Q: What does LDA give for Hf1 N2 Nb1 in P-6m2, no. 187?
A: The formation energy is -1.79 eV/atom.

Q: What does r2SCAN give for Al3 Au1 in Fm-3m, no. 225 (in the AuGa3 lattice)?
A: The mean Fermi velocity is 10.65 10⁵ m/s.